First-principles data

Task: estimate the r2SCAN+rVV10 result for S_O near the a-HfO2/monolayer WS2 interface (3.0 Å into the amorphous HfO2 from interface 1, at a site bonded to 3 Hf, Fermi level at the VBM of monolayer WS2, against orthorhombic S8 and O2 molecules) (remark: one site in one model; includes a wider rearrangement of the stack; not converged with the cell's size; not checked against measurements).
Answer: formation energy, charge state +4 1.78 eV, formation energy, charge state +3 3.17 eV and formation energy, charge state +2 3.11 eV

Q: What does r2SCAN+rVV10//rev-vdW-DF2 give for CH3CHOH adsorbed on Mo(110) precovered with 2.3 (Cp) per nm² (1.75 nm² cell) (remark: the same calculation in rev-vdW-DF2 missed its lab check on clean surfaces)?
A: The formation energy referenced to gas-phase CH4, H2O and H2 is 1.23 eV.

Q: What does r2SCAN+rVV10//rev-vdW-DF2 give for atomic Al adsorbed on Al-terminated Al3Ta(110) precovered with 17.2 Al per nm² (simulation cell of 1.4 nm² in the surface plane) (remark: the same calculation in rev-vdW-DF2 missed its lab check on clean surfaces)?
A: The formation energy relative to Al(s) is 0.55 eV and the ΔE_ads relative to the clean surface (positive = weaker adsorption) is 0.21 eV.

Q: What does HISS give for interstitial oxygen in amorphous indium gallium zinc oxide (In:Ga:Zn = 5:1:6) (at a site where it rests at charge 0 as a peroxide ion, with O bonded to Ga at 1.88 Å, In at 2.37 Å, and O bonded to Zn at 2.01 Å, Zn at 2.12 Å, In at 2.36 Å, Fermi level at the conduction band minimum, against ½O2) (remark: a learned potential made the glass; not checked against measurements, and a related check on crystals missed; a single hole may be bound too weakly; one site in one model; includes a lasting rearrangement of the glass)?
A: The formation energy of the defect in the -1 charge state is 0.07 eV.

Q: What does r²SCAN give for interstitial O near the interface of amorphous HfO2 on amorphous InGa3Zn2O8 (5.9 Å into the amorphous InGa3Zn2O8 from interface 1, bonded to 1 Ga + 1 O + 1 Zn at charge 0, bonded to 3 Ga at charge -2, Fermi level at the VBM of amorphous InGa3Zn2O8, against O2 molecules) (remark: one site in one model; the defect moves or rebonds away from this site; its depth differs with its charge; not checked against measurements)?
A: The formation energy, charge state -1 is 2.28 eV.

Q: What does rev-vdW-DF2 give for Zr(cyclo[CCHCHCHCH])CpCl2 adsorbed on Si-terminated ZrSi2(021) (axes c < a < b) (remark: this method missed its lab check)?
A: The formation energy taking Zr(s), CH4(g), HCl(g) and H2(g) as the reference states is 5.06 eV.

Q: What does r2SCAN+rVV10//rev-vdW-DF2 give for SiCl2N(CH3)2/MoSi2(110) (tetragonal phase, Mo/Si-terminated) (remark: the same calculation in rev-vdW-DF2 missed its lab check; some starts fell apart, so it may be short-lived)?
A: The formation energy with respect to gaseous CH4, NH3, SiH4, HCl and H2 is -1.90 eV.

Task: estimate the optB86b-vdW on r2SCAN geometries result for a neutral Si vacancy defect in titanium disilicide in Cmcm, no. 63 (remark: not checked against measurements).
Answer: E_form vs. elemental bulk Si 0.88 eV

Task: estimate the HSE result for a substitutional fluorine impurity (F_O) in an amorphous oxide of Ga and Zn in the atomic ratio 1:1 (site mean, EF set to the CBM, μ values = ½E(F2) and ½E(O2)) (remark: a learned potential made the glass; not checked against measurements; some of its traps are shallow in r2SCAN, and may ionise in a larger cell).
Answer: formation energy of the defect in the -1 charge state 0.37 eV

Q: What does RPBE//rev-vdW-DF2 give for adsorbed OH on Rh(211) with preadsorbed CO at 9.4 per nm² (simulation cell of 1.07 nm² in the surface plane) (remark: the same calculation in rev-vdW-DF2 missed its lab check on clean surfaces)?
A: The reaction energy of formation from gaseous H2O and gaseous H2 is 0.75 eV and the ΔE_ads relative to the clean surface (positive = weaker adsorption) is 0.94 eV.

Q: What does rev-vdW-DF2 give for atomic Ni adsorbed on Si-terminated NiSi2(111) precovered with 15.6 Ni per nm² (1.15 nm² cell) (remark: this method missed its lab check on clean surfaces)?
A: The formation energy relative to Ni(s) is 0.65 eV and the ΔE_ads relative to the clean surface (positive = weaker adsorption) is 0.93 eV.

Q: What does HSE give for an O vacancy near the interface of SiO2 on 4H-SiC(1-100) (2.0 Å into the amorphous SiO2 from interface 1, at a site bonded to 2 Si, Fermi level at the VBM of 4H-SiC, against O2 molecules) (remark: one site in one model; not checked against measurements)?
A: The formation energy, charge state +2 is 5.93 eV and the formation energy, charge state +1 is 5.85 eV.

Q: What does r²SCAN give for near-interface V_O in a HfO2/SiO2/Si(110) heterostructure (1.9 Å into the amorphous SiO2 from interface 1, the upper (110) face of Si against SiO2, at a site bonded to 2 Si, Fermi level at the VBM of Si, against O2 molecules) (remark: one site in one model; a nearby site is lower; a lower state of another sort isn't counted; not checked against measurements)?
A: The formation energy, charge state +1 is 6.02 eV.

Q: What does r2SCAN+rVV10//rev-vdW-DF2 give for Cu(cyclo[CCHCHCHCH]) adsorbed on Al/Cu-terminated η2-CuAl(001) (axes b < c < a) (remark: the same calculation in rev-vdW-DF2 missed its lab check)?
A: The E_f [reference phases: Cu(s), CH4(g), H2(g)] is 6.31 eV.

Q: What does HSE06 (relaxed in HSE06) give for an O vacancy holding one H in amorphous In-Y oxide (In:Y = 5:1) (site mean, EF set to the CBM, μ values = ½E(O2) and ½E(H2)) (remark: a learned potential made the glass; not checked against measurements; some of its traps are shallow in r2SCAN, and may ionise in a larger cell)?
A: The formation energy of the defect in the -1 charge state is 4.64 eV.

Q: What does HSE give for interstitial oxygen near the interface between amorphous Al2O3 and the underlying amorphous InGaZnO4 (4.1 Å into the amorphous InGaZnO4 from interface 2, bonded to 1 Ga + 1 O + 1 Zn at charge 0, bonded to 1 Al + 2 In + 1 Zn at charge -2, Fermi level at the VBM of amorphous InGaZnO4, against O2 molecules) (remark: one site in one model; not converged with the cell's size; its depth differs with its charge; not checked against measurements)?
A: The formation energy, charge state -1 is 2.90 eV.

Q: What does optB88-vdW//rev-vdW-DF2 give for CHCHCHCHCCH2C adsorbed on Ir(100) (remark: the same calculation in rev-vdW-DF2 missed its lab check)?
A: The reaction energy of formation from gaseous CH4 and gaseous H2 is 5.36 eV.

Q: What does r²SCAN give for an interstitial H atom near the interface of Al2O3 with Al0.25Ga0.75N(0001) (Al0.25Ga0.75N(0001) Ga-face/amorphous Al2O3, interface 1, 4.8 Å into the Al2O3, bonds to 1 O (q = +1), to 1 Al (q = -1), EF at EV of Al0.25Ga0.75N, chemical potential from H2 molecules) (remark: one site in one model; not checked against measurements)?
A: The formation energy, charge state +1 is -2.03 eV and the formation energy, charge state -1 is 3.24 eV.

Task: estimate the RPBE//rev-vdW-DF2 result for SiH2Cl adsorbed on Si-terminated NbSi2(10-12) precovered with 13.7 Si per nm² (1.53 nm² cell) (remark: the same calculation in rev-vdW-DF2 missed its lab check on clean surfaces; the surface itself rearranges; the layer has a lower arrangement that the search missed).
Answer: formation energy referenced to gas-phase SiH4, HCl and H2 -1.14 eV and ΔE_ads relative to the clean surface (positive = weaker adsorption) -0.12 eV

Task: estimate the HISS result for interstitial O near the interface of amorphous La2O3 on amorphous SiO2 (3.3 Å into the amorphous La2O3 from interface 1, bonded to 3 La + 1 O at charge 0, bonded to 4 La at charge -2, Fermi level at the VBM of amorphous La2O3, against O2 molecules) (remark: one site in one model; not checked against measurements).
Answer: formation energy, charge state 0 -0.52 eV

Task: estimate the rev-vdW-DF2 result for CH3CC adsorbed on Hf/N-terminated HfN(100) (remark: this method missed its lab check).
Answer: reaction energy of formation from gaseous CH4 and gaseous H2 3.57 eV

Task: estimate the HISS result for H interstitial near the GeO2–Ge(111) interface (2.9 Å into the Ge from interface 1, bonded to 1 Ge at charge +1 and to 1 Ge at charge -1, EF at the Ge VBM, vs. H2 molecules) (remark: one site in one model; not checked against measurements).
Answer: formation energy, charge state 0 1.20 eV and formation energy, charge state -1 1.82 eV

Task: estimate the HSE06 (relaxed in HSE06) result for interstitial fluorine in amorphous indium gallium zinc oxide (In:Ga:Zn = 1:1:2) (site where it relaxes to a fluoride ion in the -1 charge state, F coordinated to Ga (1.91 Å) and In (2.22 Å), Fermi level at the CBM, relative to ½F2) (remark: a learned potential made the glass; not checked against measurements; one site in one model; includes a lasting rearrangement of the glass).
Answer: formation energy of the defect in the -1 charge state -3.27 eV

Q: What does HISS give for a Ga vacancy near the HfO2/GaN(0001) interface (4.2 Å into the GaN from interface 2, the N face, (000-1), of GaN against HfO2, at a site bonded to 4 N, Fermi level at the VBM of GaN, against α-Ga) (remark: one site in one model; the defect moves or rebonds away from this site; a hybrid's energy for a metal is a doubtful reference; not checked against measurements)?
A: The formation energy, charge state +2 is 5.05 eV and the formation energy, charge state +1 is 7.20 eV.

Q: What does RPBE//rev-vdW-DF2 give for CHNH adsorbed on Al/Cu-terminated θ-CuAl2(101) (remark: the same calculation in rev-vdW-DF2 missed its lab check)?
A: The formation energy referenced to gas-phase CH4, NH3 and H2 is 2.07 eV.

Task: estimate the HISS result for an O vacancy near the a-Al2O3/ZnO(11-20) interface (Al2O3 (amorphous), 1.7 Å in from interface 1, site with aluminum coordination 3, μe at the ZnO valence band top, energy referred to O2 molecules) (remark: one site in one model; a nearby site is lower; a lower state of another sort isn't counted; a lower structure may be missing; not checked against measurements).
Answer: formation energy, charge state +2 -1.08 eV

Task: estimate the HSE result for interstitial oxygen near the interface between amorphous Al2O3 and the underlying amorphous InGaZn4O7 (4.3 Å into the amorphous InGaZn4O7 from interface 1, bonded to 1 Ga + 1 In + 2 Zn at charge 0, bonded to 2 Al + 1 In + 1 Zn at charge -2, Fermi level at the VBM of amorphous InGaZn4O7, against O2 molecules) (remark: one site in one model; the defect moves or rebonds away from this site; not checked against measurements).
Answer: formation energy, charge state 0 1.01 eV

Q: What does HSE give for near-interface O vacancy in Al2SiO5/GaN(0001) (3.7 Å into the amorphous Al2SiO5 from interface 2, the N face, (000-1), of GaN against Al2SiO5, at a site bonded to 1 Al + 1 Si, Fermi level at the VBM of GaN, against O2 molecules) (remark: one site in one model; includes a wider rearrangement of the stack; not converged with the cell's size; a lower structure may be missing; not checked against measurements)?
A: The formation energy, charge state +2 is -1.40 eV.

Q: What does r²SCAN give for an O vacancy near the interface of orthorhombic Hf0.5Zr0.5O2(100) on amorphous Al2O3 (5.1 Å into the amorphous Al2O3 from interface 1, at a site bonded to 3 Al, Fermi level at the VBM of orthorhombic Hf0.5Zr0.5O2, against O2 molecules) (remark: one site in one model; not checked against measurements)?
A: The formation energy, charge state +1 is 3.43 eV and the formation energy, charge state 0 is 6.93 eV.

Task: estimate the optB88-vdW//rev-vdW-DF2 result for CHCCHCC adsorbed on Al/Co-terminated CoAl(110) precovered with 14.3 Al per nm² (0.91 nm² cell) (remark: the same calculation in rev-vdW-DF2 missed its lab check on clean surfaces; the surface itself rearranges).
Answer: reaction energy of formation from gaseous CH4 and gaseous H2 7.09 eV and ΔE_ads relative to the clean surface (positive = weaker adsorption) 0.99 eV

Task: estimate the RPBE//rev-vdW-DF2 result for an adsorbed H atom on the mixed Al–Sc termination of Al3Sc(111) in the presence of preadsorbed I (6.0 atoms nm⁻²) (simulation cell of 1.16 nm² in the surface plane) (remark: the same calculation in rev-vdW-DF2 missed its lab check on clean surfaces).
Answer: formation energy with H2(g) as the reference state -0.13 eV and ΔE_ads relative to the clean surface (positive = weaker adsorption) 0.18 eV

Q: What does r²SCAN give for an O vacancy near the interface of amorphous ZrO2 on amorphous SiO2 (1.3 Å into the amorphous ZrO2 from interface 2, at a site bonded to 3 Zr, Fermi level at the VBM of amorphous ZrO2, against O2 molecules) (remark: one site in one model; the defect moves or rebonds away from this site; a nearby site is lower; a lower state of another sort isn't counted; a lower structure may be missing; not checked against measurements)?
A: The formation energy, charge state +2 is -0.32 eV.